| Crystal | Space group | Case | Theory | Remark | Result |
|---|---|---|---|---|---|
| rhombohedral TeZr | No. 166 | - | r2SCAN meta-GGA | the magnetic order is undecided | net magnetic moment μ 0.1 μ_B/atom |
| orthorhombic Cr₃Mg₂N₅ | No. 36 | neutral nitrogen vacancy, N-rich conditions | r2SCAN meta-GGA | - | energy of formation 2.7 eV |
| MoBe2 | P63/mmc | - | r2SCAN meta-GGA | - | ΔE_f -0.3 eV/atom |
| monoclinic B₂₈LiN₂₈ | No. 10 | - | r²SCAN+rVV10 | - | ρ 2.35 g/cc; energy relative to the most stable decomposition products 25 meV/atom; cohesive energy E_c 6.84 eV/atom |
| orthorhombic Ca₂CuO₃ | No. 71 | - | r2SCAN meta-GGA | - | calculated direct gap E_g^dir 1.34 eV |
| cubic H₆RuSr₂ | No. 225 | neutral ruthenium vacancy, Ru-rich conditions | r2SCAN meta-GGA | - | energy of formation 4.3 eV |
| GaZrF7 | Cmme | - | HSE06 hybrid DFT | - | calculated energy band gap 7.8 eV |
| hexagonal FeGeMn | No. 189 | elements: metals | r2SCAN meta-GGA | - | minimum site-exchange energy of two unlike atoms 0.28 eV |
| tetragonal AlCuTe₄Zn₂ | No. 121 | - | r2SCAN meta-GGA | - | volume 28 Å³/atom |
| monoclinic BrSeTa | No. 12 | - | PBEsol with the coupling to phonons | - | linear specific heat coefficient 3.55 mJ/(mol K²) |
| tetragonal ReSi₄Ti (110) surface | No. 123 | - | r2SCAN meta-GGA | - | E_vac − E_F 4.3 eV |
| monoclinic B₂LaO₁₀Si₂Y | No. 7 | ion: Cu, by: interstitial, directions: 1 | HSE06 (on a learned potential's structures, which DFT didn't relax again where its forces were small, with any size correction from that potential's own relaxations, and in HSE06's lattice) | - | E_m (Cu_i, lowest-barrier path, HSE06) 3.19 eV |
| hexagonal NW₂ | No. 194 | - | r2SCAN meta-GGA | - | volume 12 Å³/atom |
| La3Ge2 | R-3 | - | DFT (PBEsol) | - | calculated energy band gap 0.0 eV |
| BaAu2SiSe4 | I222 | - | r²SCAN+rVV10 | - | ρ 6.74 g/cc; energy relative to the most stable decomposition products 26 meV/atom; cohesive energy E_c 4.03 eV/atom |
| hexagonal Ga₂IrLa₃Y₃ | No. 189 | - | DFT (PBEsol) | - | shear modulus μ 21 GPa; elastic modulus (E) 56 GPa |